First-principles data

amorphous InGaZnO4, O atom (bonded to 1 In, 1 Ga and 2 Zn; 3.89 Å from the defect) at interstitial H (charge -1; as H on metal; nearest metals Ga at 1.6 Å, Zn at 1.8 Å, Zn at 2.9 Å, Zn at 3.2 Å and Zn at 3.3 Å) by HSE06 on r2SCAN geometries (remark: such values missed their lab check; a learned potential made the glass; the structure isn't a minimum in HSE06; usually not the lowest form at this charge) => nuclear quadrupole coupling constant C_Q of ¹⁷O -1.73 MHz
surface reaction SiH3Cl_ads → SiH2Cl_ads + H_ads on CoSi(100), Co/Si termination by optB88-vdW//rev-vdW-DF2 (remark: the same calculation in rev-vdW-DF2 missed its lab check; it probably has a faster way to split) => activation energy from the adsorbed reactant 0.37 eV, E_TS − E(gas-phase reactant) -1.12 eV
the 180° domain wall on (21-30) in wurtzite Al0.917Ga0.083N, an IDB* with a kink every 2½ cells, whose step moves those kinks, one random arrangement of 216 sites by PBEsol on r2SCAN+rVV10 geometries (remark: not checked against measurements) => wall energy 302 mJ/m²
gas-phase dissociation BCl2(NMe2)⁺ → BCl2⁺ + NMe2 by ωB97M-V//ωB97X-D3(BJ) (remark: not checked against measurements) => ΔE of dissociation at 0 K 3.52 eV
surface reaction AlH2_ads → AlH_ads + H_ads on Al3Sc(111), Al/Sc termination by r2SCAN+rVV10//rev-vdW-DF2 (remark: the same calculation in rev-vdW-DF2 missed its lab check) => activation energy from the adsorbed reactant 0.36 eV
gaseous NiF2, name: nickel difluoride by ωB97M-V//ωB97X-D3(BJ) => ground-state multiplicity 3
otherwise H-passivated Si(001)-2×1 surface, reaction SiH3CH3(g) → SiH2CH3* + H* (dissociative adsorption) at the two atoms of one dimer (bare Ge and bare Ge), in-plane supercell area 2.36 nm² by r2SCAN+rVV10 => zero-point vibrational energy (ZPVE) correction to the barrier height, measured from the adsorbed state -0.04 eV, zero-point correction to E_TS, with the separated reactants as the zero of energy -0.01 eV, zero-point correction to E_ads before reaction 0.02 eV, zero-point vibrational energy (ZPVE) correction to the reaction energy of the product relative to the separated reactants 0.03 eV
a-In–Ga–Zn–O with cation ratio In:Ga:Zn = 1:3:2, In atom (bonded to 5 O at 2.09 to 2.30 Å), defect-free, melt-quenched sample 3 by HSE06 on r2SCAN geometries (remark: such values missed their lab check, which had only other elements; a learned potential made the glass; the sign means little, as η is near 1) => ¹¹⁵In nuclear quadrupole coupling constant (C_Q) 195 MHz
aqueous cleavage of the Sn-O bond of Sn(OH)3-OZn(OH)(H2O)2 (a cluster model of an oxide of In, Ga, Zn or Sn, such as IGZO or ITO) by H3PO4, explicit solvation by 3 further H2O, 1 mol dm⁻³ etchant, mechanism in which the metal first coordinates the new ligand by r2SCAN-D4/SMD//B3LYP-D4 (remark: this method missed its lab check; includes the metal's uptake of water; the metal may hold too few waters; forms with a further bridge, which can be much lower, were left out) => ΔG(separated reactants → reactant complex) at 25 °C -118.8 kJ/mol, relative Gibbs energy of intermediate 1 (bond intact, new group other than H2O on the metal center, 25 °C, separated reactants = 0) -148.0 kJ/mol, Gibbs free energy of the second intermediate (bond intact, new non-water ligand on the metal) relative to the separated reactants at 25 °C -120.6 kJ/mol, free energy at 25 °C of the third activated complex (cleavage of the Sn-O bond) with the separated reactants taken as zero -102.3 kJ/mol, relative Gibbs energy of the post-reaction complex (25 °C, separated reactants as zero) -109.3 kJ/mol
gas-phase reaction CH3CH(CH3)NCHCH3 → CH3CHCH3 + CH3CHN by a collision-limit estimate on ωB97M(2)//PBE0-D3(BJ) with Lindemann falloff (remark: not checked against measurements) => log k upper limit (base 10, k in s⁻¹) at 300 °C and 100 Pa N2 -8.8
otherwise H-terminated diamond (111) surface, reaction C2H4(g) → C2H4* (addition to dangling bonds; one C atom bonds to the bare site) at a bare C atom, neighbouring C capped by H, 0.88 nm² simulation cell by transition-state theory on ωB97M-V//r2SCAN+rVV10 (remark: r2SCAN+rVV10 missed its lab check on barriers; a barrierless path may exist) => log10(rate/s⁻¹) per free site from the gas at 1 Torr, 700 °C 1.1, log10(rate/s⁻¹) per free site from the gas at 1 Torr, 900 °C 1.4, log10(rate/s⁻¹) per free site from the gas at 1 Torr, 1100 °C 1.6
amorphous In-Ga-Zn oxide (In:Ga:Zn = 1:3:6), O atom (bonded to 1 Ga and 3 Zn; to 1 Ga and 2 Zn without the defect; 2.94 Å from the defect) at an O vacancy holding two H (charge +2; as one H on metal and a hydroxyl; the missing O was bonded to 1 Ga and 3 Zn; nearest metals Ga at 1.7 Å, Zn at 2.0 Å, Zn at 2.1 Å, Zn at 2.4 Å and Ga at 3.3 Å) by LAK on r2SCAN geometries (remark: such values missed their lab check; a learned potential made the glass; includes a lasting rearrangement of the glass) => nuclear quadrupole coupling constant C_Q of ¹⁷O -3.12 MHz
CH2CHCCH* → CHCHCCH* + H* on Ru(10-15) by harmonic transition-state theory on r2SCAN+rVV10//rev-vdW-DF2 (remark: the same calculation in rev-vdW-DF2 missed its lab check on barriers) => log10(k_f/s⁻¹) at 200 °C 9.0, log10(k_f/s⁻¹) at 300 °C 9.7, log10(k_f/s⁻¹) at 400 °C 10.2, 300 °C reverse rate constant per site at unit coverages, log10(k/s⁻¹) 6.0, log10 of the reactive sticking coefficient at 300 °C 0.0
a-HfO2 with a surface OH coverage of 6.7 per nm², inhibitor layer of hexanethiol (bound by HexSH + OH* → C6H13S* + H2O), 1.19 nm² supercell, coverage of 0.8 molecules/nm² by r2SCAN+rVV10 (remark: one patch of a glass that a learned potential made) => E_HOMO − E_vac of the slab -5.82 eV, conduction band minimum of the slab relative to vacuum -1.49 eV
RhCl(CO)2 adsorbed on the Rh(111) surface precovered with 9.9 × 10^14 O atoms/cm², slab cell with a surface area of 1.01 nm² by rev-vdW-DF2 (remark: the layer rearranges into a higher form than its reference, and a lower one may exist; the search may have missed a lower arrangement of the layer) => shortest bond between an Rh atom of the adsorbate and an Rh atom of the surface 2.85 Å, smallest bond length between Cl of the adsorbate and Rh of the surface 2.38 Å, longest Rh-C bond length in the adsorbate 1.87 Å, C-O bond length of the adsorbed species 1.15 Å, Rh-Cl bond length of the adsorbed species 2.37 Å
wurtzite-structure AlN containing 12.5 at.% beryllium and 12.5 at.% titanium relative to total cations, zero external stress, random alloy modelled by one Al36Be6Ti6N48 SQS by r2SCAN+rVV10 (remark: this method missed its lab check) => kt² 12.4 %